Fe7Tc(AsO4)8 (Pm)
functional: r2SCAN+U
calculated band gap: 0.07 eV